Simulation summary

formula & symmetry & functional & remark & open-sheet share of the Fermi surface area [%] & fraction of the total Fermi surface area in closed electron pockets [%] \\
\hline
YPd & Cmcm & r2SCAN meta-GGA & not checked against measurements & 99 & 2 \\